{"formula": "CaSc2Se4", "sg": "P2/m", "xc": "r2SCAN+rVV10", "mean Bader atomic volume of calcium [Å^3]": 13.6, "mean Bader atomic volume of scandium [Å^3]": 10.7, "mean Bader atomic volume of selenium [Å^3]": 35.0}
{"formula": "LaPdCuAl", "sg": "R3m", "xc": "r2SCAN meta-GGA", "average volume per atom [Å³ per atom]": 20.6}
{"formula": "La2B4O9", "sg": "P-1", "xc": "r2SCAN meta-GGA", "elastic stiffness constant C44 [GPa]": 78.2, "elastic stiffness constant C55 [GPa]": 72.9, "elastic stiffness constant C66 [GPa]": 77.8, "elastic stiffness constant C14 [GPa]": -22.4, "elastic stiffness constant C15 [GPa]": -21.4, "elastic stiffness constant C16 [GPa]": 5.3}
{"formula": "C15H18Cl2O", "sg": "C2", "xc": "r2SCAN+rVV10 shifted to the HSE06 gap", "index of refraction along b at a wavelength of 589 nm": 1.66, "n (λ = 589 nm, E at 18° to a)": 1.73, "n (λ = 589 nm, E at 19° to c)": 1.79}